formula & symmetry & functional & remark & formation energy from the elements [eV atom⁻¹] \\
\hline
SnHf$_4$S$_7$Se$_3$ & P3m1 & PET-OMAD-S+D3(BJ) (machine-learned potential) & - & -1.38 \\
NiBa$_2$F$_6$ & P-3m1 & WC & doubtful: it includes the strain energy of another functional's geometry & -3.12 \\
BiSnGa & I4mm & HSE06 hybrid DFT & - & 0.14 \\
CuIn$_2$Sb & Amm2 & r2SCAN meta-GGA & doubtful: it includes the strain energy of another functional's geometry & 0.02 \\
NiCoTa$_2$Si$_4$ & Pm & r2SCAN+rVV10 & - & -0.38 \\
CaHF & P4/nmm & PBEsol+D3 & - & -2.30 \\
Ga$_3$Co$_4$W & P4/mmm & WC & - & -0.21 \\
InLuSe$_2$ & R-3m & r2SCAN meta-GGA & - & -1.44 \\
Co5Pt6 & Immm & PET-OMat-S (machine-learned potential) & - & -0.01 \\
LaYGeN2O2 & P3m1 & RPA@r2SCAN & - & -1.88 \\
Al$_2$Au$_2$Ni$_2$ZrHf & P3m1 & HSE06 hybrid DFT & doubtful: it includes the strain energy of another functional's geometry & -0.64 \\
GaNi$_2$S$_3$ & Cm & MACE-MPA-0 (machine-learned potential) & - & -0.48 \\
Rb$_{2}$LiPF$_{6}$ & Fm$\bar{3}$m, no. 225 & r2SCAN meta-GGA & - & -2.62 \\
Si$_2$S$_3$ & P-31m & rev-vdW-DF2 & - & -0.44 \\
NiAuPt$_4$Co$_2$ & P4mm & HSE06 hybrid DFT & doubtful: it includes the strain energy of another functional's geometry & -0.30 \\
Cr3Rh13 & Amm2 & PET-OMat-S (machine-learned potential) & - & -0.06 \\